Computed values

- monoclinic HfO2 (P21/c), Nb on Hf's site next to Sn on Hf's site: DFT (r2SCAN) lowest energy found relative to the nearest pair (charge +1, 4.54 Å apart) 0.09 eV